Computed values

| Crystal | Space group | Functional | net spin moment [Bohr magnetons per atom] |
|---|---|---|---|
| rhombohedral KAu3Tl2As2 | R-3m | r²SCAN+rVV10 | 0.00 |